DFT results

- MgSrO$_4$ [C2, monoclinic], +1% biaxial strain in the (100) plane: GGA-PBEsol E$_{onset}$ (α = 10 μm⁻¹) 3.474 eV, R at 589 nm 10.80 %, n(589 nm) 1.979, Im(ñ) at 589 nm 0.000, n(193 nm) 2.236, Im(ñ) at 193 nm 0.200
- ZnSeO$_4$ [I4$_1$/a, tetragonal], +1.5% uniaxial strain along [100]: r²SCAN+D3(BJ) E$_{onset}$ (α = 10 μm⁻¹) 4.365 eV, R at 589 nm 11.32 %, n(589 nm) 2.014, Im(ñ) at 589 nm 0.000, n(193 nm) 2.018, Im(ñ) at 193 nm 0.547
- Ca2AgCuS2F2 [P-4m2], on the lattice of Sr2AgCuS2F2: r²SCAN E$_{onset}$ (α = 10 μm⁻¹) 3.449 eV, R at 589 nm 18.00 %, n(589 nm) 2.461, Im(ñ) at 589 nm 0.160, n(193 nm) 2.103, Im(ñ) at 193 nm 1.234
- Ag$_2$CaS$_2$ [P$\bar{3}$m1, trigonal], at 5 GPa: HSE E$_{onset}$ (α = 10 μm⁻¹) 3.874 eV, R at 589 nm 20.61 %, n(589 nm) 2.660, Im(ñ) at 589 nm 0.077, n(193 nm) 2.509, Im(ñ) at 193 nm 1.565
- Mg$_2$BeTe$_3$ [Cmc2$_1$, orthorhombic]: TASK E$_{onset}$ (α = 10 μm⁻¹) 5.015 eV, R at 589 nm 14.32 %, n(589 nm) 2.218, Im(ñ) at 589 nm 0.000, Im(ñ) at 193 nm 2.206
- Cu$_2$ScLuO$_2$Se$_2$ [P4mm, tetragonal], -3% uniaxial strain along [110]: RS-DDH E$_{onset}$ (α = 10 μm⁻¹) 2.740 eV, R at 589 nm 26.22 %, n(589 nm) 3.099, Im(ñ) at 589 nm 0.007, n(193 nm) 2.918, Im(ñ) at 193 nm 1.756
- TiLi$_2$Na$_2$S$_2$O$_2$ [C2/m, monoclinic]: mBJ E$_{onset}$ (α = 10 μm⁻¹) 2.445 eV, R at 589 nm 17.25 %, n(589 nm) 2.394, Im(ñ) at 589 nm 0.232, n(193 nm) 1.735, Im(ñ) at 193 nm 0.361
- CdI$_3$ [C2, monoclinic], +0.8% biaxial strain in the (100) plane: r²SCAN E$_{onset}$ (α = 10 μm⁻¹) 2.522 eV, R at 589 nm 20.16 %, n(589 nm) 2.630, Im(ñ) at 589 nm 0.003, n(193 nm) 2.068, Im(ñ) at 193 nm 0.858
- InCd$_2$NaS$_4$ [Fmm2, orthorhombic]: MVS E$_{onset}$ (α = 10 μm⁻¹) 3.861 eV, R at 589 nm 14.27 %, n(589 nm) 2.215, Im(ñ) at 589 nm 0.000, n(193 nm) 2.384, Im(ñ) at 193 nm 1.444
- Ca2CdZnSe4 [Fmm2]: HSE E$_{onset}$ (α = 10 μm⁻¹) 3.668 eV, R at 589 nm 16.08 %, n(589 nm) 2.339, Im(ñ) at 589 nm 0.000, n(193 nm) 1.796, Im(ñ) at 193 nm 1.544
- ordered AlP$_{0.4}$As$_{0.6}$ [I$\bar{4}$m2, tetragonal], at 2 GPa: HSE E$_{onset}$ (α = 10 μm⁻¹) 4.030 eV, R at 589 nm 23.63 %, n(589 nm) 2.892, Im(ñ) at 589 nm 0.000, n(193 nm) 2.139, Im(ñ) at 193 nm 2.962
- chalcopyrite AgAlSe2 [I-42d], -0.5% uniaxial strain along [001]: r²SCAN E$_{onset}$ (α = 10 μm⁻¹) 3.303 eV, R at 589 nm 21.80 %, n(589 nm) 2.748, Im(ñ) at 589 nm 0.103, n(193 nm) 2.476, Im(ñ) at 193 nm 1.625; vs experimental value: unstrained AgAlSe2 (chalcopyrite, I-42d): refractive index 2.47
- SrSbAsO6 [P-31m]: r²SCAN E$_{onset}$ (α = 10 μm⁻¹) 4.406 eV, R at 589 nm 9.314 %, n(589 nm) 1.879, Im(ñ) at 589 nm 0.000, n(193 nm) 1.898, Im(ñ) at 193 nm 0.353
- Cu$_2$SrGeS$_4$ [I$\bar{4}$2m, tetragonal]: AK13 E$_{onset}$ (α = 10 μm⁻¹) 2.356 eV, R at 589 nm 23.25 %, n(589 nm) 2.862, Im(ñ) at 589 nm 0.034, n(193 nm) 2.485, Im(ñ) at 193 nm 0.966
- YGeTaO$_6$ [P312, trigonal], -3% biaxial strain in the (0001) plane: GGA-PBEsol E$_{onset}$ (α = 10 μm⁻¹) 4.406 eV, R at 589 nm 14.60 %, n(589 nm) 2.236, Im(ñ) at 589 nm 0.000, n(193 nm) 2.094, Im(ñ) at 193 nm 0.880
- ZrCu$_2$CaS$_4$ [I222, orthorhombic], at 3 GPa: HSE E$_{onset}$ (α = 10 μm⁻¹) 2.257 eV, R at 589 nm 29.66 %, n(589 nm) 3.359, Im(ñ) at 589 nm 0.315, n(193 nm) 2.171, Im(ñ) at 193 nm 1.891
- Hf$_2$MgO$_5$ [Cmcm, orthorhombic]: TM E$_{onset}$ (α = 10 μm⁻¹) 5.559 eV, R at 589 nm 11.31 %, n(589 nm) 2.013, Im(ñ) at 589 nm 0.000, n(193 nm) 2.721, Im(ñ) at 193 nm 0.931
- wolframite TaInO$_4$ [P2/c, monoclinic], +1% biaxial strain in the (010) plane: DD-RSH-CAM E$_{onset}$ (α = 10 μm⁻¹) 6.577 eV, R at 589 nm 11.00 %, n(589 nm) 1.992, Im(ñ) at 589 nm 0.000, n(193 nm) 2.687, Im(ñ) at 193 nm 0.048
- PbGe$_3$Te$_4$ [R3m, rhombohedral]: QSGW E$_{onset}$ (α = 10 μm⁻¹) 1.264 eV, R at 589 nm 53.30 %, n(589 nm) 5.124, Im(ñ) at 589 nm 2.527, n(193 nm) 0.846, Im(ñ) at 193 nm 1.991
- Pb$_2$ZrCaO$_6$ [F$\bar{4}$3m, cubic], on the lattice of CaTiPb2O6: r²SCAN E$_{onset}$ (α = 10 μm⁻¹) 4.425 eV, R at 589 nm 16.05 %, n(589 nm) 2.337, Im(ñ) at 589 nm 0.000, n(193 nm) 2.091, Im(ñ) at 193 nm 1.444
- chalcopyrite MgSiP$_2$ [I$\bar{4}$2d, tetragonal], +0.5% uniaxial strain along [100]: DD-PBE0 E$_{onset}$ (α = 10 μm⁻¹) 3.365 eV, R at 589 nm 25.52 %, n(589 nm) 3.042, Im(ñ) at 589 nm 0.000, n(193 nm) 1.919, Im(ñ) at 193 nm 2.659
- Zn$_5$HgS$_5$Se [P3m1, trigonal], -2.4% uniaxial strain along [0001]: M11 E$_{onset}$ (α = 10 μm⁻¹) 6.975 eV, R at 589 nm 10.65 %, n(589 nm) 1.969, Im(ñ) at 589 nm 0.000, n(193 nm) 2.287, Im(ñ) at 193 nm 0.000
- Li$_4$K$_2$SbAs [Pmm2, orthorhombic], +1.5% biaxial strain in the (001) plane: DD-r²SCANH E$_{onset}$ (α = 10 μm⁻¹) 3.044 eV, R at 589 nm 20.08 %, n(589 nm) 2.623, Im(ñ) at 589 nm 0.049, n(193 nm) 1.043, Im(ñ) at 193 nm 1.866
- 6H-SiC [P63mc], +0.75% shear strain between [1-100] and [11-20]: SCAN E$_{onset}$ (α = 10 μm⁻¹) 5.046 eV, R at 589 nm 20.48 %, n(589 nm) 2.653, Im(ñ) at 589 nm 0.000, n(193 nm) 3.967, Im(ñ) at 193 nm 1.234; vs experimental value: unstrained SiC (6H, P63mc): refractive index 2.7
- AlSeCl [Pmmn, orthorhombic]: r²SCAN+D3(BJ) E$_{onset}$ (α = 10 μm⁻¹) 3.870 eV, R at 589 nm 17.42 %, n(589 nm) 2.433, Im(ñ) at 589 nm 0.002, n(193 nm) 2.698, Im(ñ) at 193 nm 1.067
- NaHSe [P4mm, tetragonal]: rev-vdW-DF2 E$_{onset}$ (α = 10 μm⁻¹) 3.679 eV, R at 589 nm 12.25 %, n(589 nm) 2.071, Im(ñ) at 589 nm 0.098, n(193 nm) 1.818, Im(ñ) at 193 nm 1.346
- TiCaBr$_6$ [R$\bar{3}$, rhombohedral]: HSE E$_{onset}$ (α = 10 μm⁻¹) 2.565 eV, R at 589 nm 20.59 %, n(589 nm) 2.661, Im(ñ) at 589 nm 0.000, n(193 nm) 2.583, Im(ñ) at 193 nm 0.911
- cinnabar-type HgSe [P3$_2$21, trigonal], +1.2% shear strain between [11-20] and [1-100]: evGW@r²SCAN E$_{onset}$ (α = 10 μm⁻¹) 2.887 eV, R at 589 nm 30.04 %, n(589 nm) 3.419, Im(ñ) at 589 nm 0.142, n(193 nm) 1.459, Im(ñ) at 193 nm 2.134; vs experimental value: unstrained HgSe (F-43m): refractive index 3.46 (at 589 nm)
- SiCl$_4$ [I$\bar{4}$3m, cubic], at 0.5 GPa: HSE06+D3 E$_{onset}$ (α = 10 μm⁻¹) 7.916 eV, R at 589 nm 4.995 %, n(589 nm) 1.576, Im(ñ) at 589 nm 0.000, n(193 nm) 1.778, Im(ñ) at 193 nm 0.000
- Ruddlesden-Popper SnBa$_2$O$_4$, -1% uniaxial strain along [110]: r²SCAN E$_{onset}$ (α = 10 μm⁻¹) 4.637 eV, R at 589 nm 11.84 %, n(589 nm) 2.049, Im(ñ) at 589 nm 0.000, n(193 nm) 2.506, Im(ñ) at 193 nm 0.694
- cubic TiPbO$_3$ [Pm$\bar{3}$m, cubic]: GGA-PBEsol E$_{onset}$ (α = 10 μm⁻¹) 2.629 eV, R at 589 nm 29.72 %, n(589 nm) 3.397, Im(ñ) at 589 nm 0.026, n(193 nm) 2.508, Im(ñ) at 193 nm 2.243; vs experimental value: TiPbO3 (tetragonal, P4mm): refractive index 2.75 (at 589 nm)
- AlGa$_4$InAs$_6$ [Pmm2, orthorhombic]: GGA-PBEsol E$_{onset}$ (α = 10 μm⁻¹) 1.796 eV, R at 589 nm 42.41 %, n(589 nm) 4.480, Im(ñ) at 589 nm 1.043, n(193 nm) 0.965, Im(ñ) at 193 nm 2.586